DFT results

DFT-PBEsol gives CaMg<sub>2</sub>P<sub>2</sub> [P-3m1] an average ε<sub>∞</sub> of 8.172, a mean κ<sub>lat</sub> (T = 300 K) of 7.566 W/(m K), a κ<sub>L</sub> (⊥ c, 300 K) of 7.641 W/(m K), a lattice contribution to the c-axis thermal conductivity at 300 K of 7.415 W/(m K), an isotopically pure lattice thermal conductivity κ<sub>pure</sub> at 300 K, averaged over x, y and z of 7.752 W/(m K) and a static refractive index n(0) averaged over directions of 2.859. DFT-PBEsol predicts that Cd<sub>2</sub>Al<sub>2</sub>O<sub>5</sub> [Ima2] (remark: doubtful) has an average ε<sub>∞</sub> of 4.352 and a static refractive index n(0) averaged over directions of 2.086. DFT-PBEsol predicts that Ba<sub>4</sub>Ca<sub>2</sub>HfO<sub>8</sub> [I4/mmm] has an average ε<sub>∞</sub> of 3.916, a static refractive index n(0) averaged over directions of 1.979 and an extraordinary minus ordinary refractive index of 0.004. DFT-r2SCAN predicts that HfTi<sub>3</sub>Si<sub>2</sub>C<sub>6</sub> [P3m1] (+0.75% biaxial strain in the (0001) plane) (remark: doubtful) has an average ε<sub>∞</sub> of 13.39 and a static refractive index n(0) averaged over directions of 3.660. r²SCAN+D3(BJ) gives MgCu2SiS2Se2 [C2] an average ε<sub>∞</sub> of 6.598 and a static refractive index n(0) averaged over directions of 2.569. r²SCAN+D3(BJ)-ATM predicts that Mg2CdZnTe2Se2 [Pmm2] has an average ε<sub>∞</sub> of 5.755 and a static refractive index n(0) averaged over directions of 2.399. DFT-PBEsol predicts that half-Heusler ZrNiGe [F-43m] (remark: doubtful) has an average ε<sub>∞</sub> of 20.54, a mean κ<sub>lat</sub> (T = 300 K) of 19.89 W/(m K), an isotopically pure lattice thermal conductivity κ<sub>pure</sub> at 300 K, averaged over x, y and z of 22.92 W/(m K) and a static refractive index n(0) averaged over directions of 4.532. r²SCAN+D3(BJ) gives CdMgSSe [Pm] an average ε<sub>∞</sub> of 4.836 and a static refractive index n(0) averaged over directions of 2.199. DFT-PBEsol gives calcium oxide (CaO) (at 12 GPa) an average ε<sub>∞</sub> of 3.910, a static refractive index n(0) averaged over directions of 1.977 and an extraordinary minus ordinary refractive index of 0.000. Measurements on CaO (Fm-3m) at ambient pressure find a refractive index of 1.838 (free lime in clinker). Measurements on CaO (rocksalt, Fm-3m) at ambient pressure find an electronic permittivity of 3.33. SG4 predicts that KTiF<sub>5</sub> [Immm] (on the lattice of KZrF5) has an average ε<sub>∞</sub> of 1.993 and a static refractive index n(0) averaged over directions of 1.412. DFT-PBEsol predicts that Li<sub>3</sub>Hg<sub>2</sub>In<sub>3</sub>Te<sub>8</sub> [P-4] (remark: doubtful) has an average ε<sub>∞</sub> of 8.890 and a static refractive index n(0) averaged over directions of 2.982. DFT-r2SCAN gives MgHg<sub>2</sub>Be<sub>3</sub>S<sub>6</sub> [Cm] an average ε<sub>∞</sub> of 5.745 and a static refractive index n(0) averaged over directions of 2.397. r²SCAN+D3(BJ)-ATM gives YAgSSe [Cmm2] (+2.25% uniaxial strain along [010]) (remark: doubtful) an average ε<sub>∞</sub> of 7.542 and a static refractive index n(0) averaged over directions of 2.746. DFT-r2SCAN predicts that tin carbide (SnC) [P4<sub>2</sub>/mnm] (+1% uniaxial strain along [001]) (remark: doubtful) has an average ε<sub>∞</sub> of 8.969 and a static refractive index n(0) averaged over directions of 2.995. DFT-PBEsol gives K2BaMoWO8 [R3m] an average ε<sub>∞</sub> of 3.080, a static refractive index n(0) averaged over directions of 1.755 and an extraordinary minus ordinary refractive index of -0.055. DFT-PBEsol gives Ba<sub>4</sub>N<sub>2</sub>HBr [R-3m] (-1.5% biaxial strain in the (0001) plane) (remark: doubtful) an average ε<sub>∞</sub> of 6.327 and a static refractive index n(0) averaged over directions of 2.515. DFT-PBEsol gives Al<sub>2</sub>NP [Pmc2<sub>1</sub>] (remark: doubtful) an average ε<sub>∞</sub> of 7.850 and a static refractive index n(0) averaged over directions of 2.802. DFT-r2SCAN gives BaMgN<sub>12</sub> [F222] an average ε<sub>∞</sub> of 2.983 and a static refractive index n(0) averaged over directions of 1.727. DFT-PBEsol predicts that B<sub>2</sub>PAs [I-42d] (-4.5% uniaxial strain along [110], other dimensions held) (remark: doubtful) has an average ε<sub>∞</sub> of 9.700 and a static refractive index n(0) averaged over directions of 3.115. DFT-PBEsol gives Ca2SiSe2S2 [Cc] an average ε<sub>∞</sub> of 5.780 and a static refractive index n(0) averaged over directions of 2.404. DFT-r2SCAN gives Cu<sub>2</sub>InGaSe<sub>4</sub> [I-4] an average ε<sub>∞</sub> of 6.843 and a static refractive index n(0) averaged over directions of 2.616. DFT-PBEsol gives AlGa3P2Sb2 [C2] (remark: doubtful) an average ε<sub>∞</sub> of 13.27 and a static refractive index n(0) averaged over directions of 3.643. DFT-PBEsol predicts that MgAg2GeS4 [P-42m] (remark: doubtful) has an average ε<sub>∞</sub> of 7.309 and a static refractive index n(0) averaged over directions of 2.704. BLYP predicts that Rb2AsBr5 [I4mm] has an average ε<sub>∞</sub> of 3.075, a static refractive index n(0) averaged over directions of 1.754 and an extraordinary minus ordinary refractive index of -0.183.